Computed values

Formula, Symmetry, Case, Theory, Result
Y2HfO5, "P-1, no. 2", "(-112) facet, against: GaAs", DFT (r2SCAN), ionization potential (semilocal DFT) 6.32 eV; E_vac − E_CBM (semilocal DFT) 1.62 eV
LiMgGeS3, "P-31m, no. 162", "(0001) facet, atoms: as cut, against: water", r2SCAN+rVV10, ionization potential (semilocal DFT) 3.13 eV; E_vac − E_CBM (semilocal DFT) 0.51 eV; CBM energy above the H⁺/H₂ level at pH 7 (non-hybrid DFT) 3.51 eV; band-edge overpotential available for oxygen evolution at pH 7 from non-hybrid DFT -2.13 eV; limiting overpotential available for splitting neutral water from non-hybrid DFT -2.13 eV